Ta_5 cluster on uncovered β-Si3N4(0001), energetically best arrangement flat on the substrate by r²SCAN+rVV10 (remark: the surface is metastable, as it has a lower form; the flat form isn't level) => shortest Ta-Ta internuclear distance in the cluster 2.47 angstrom, d_min to surface N 1.95 angstrom, total Bader charge of the cluster 5.37 e, cluster net spin magnetic moment from Hirshfeld analysis 1.5 Bohr magnetons, binding energy of the cluster to the surface, relative to the free cluster in the same frozen geometry (positive if bound) 26.64 eV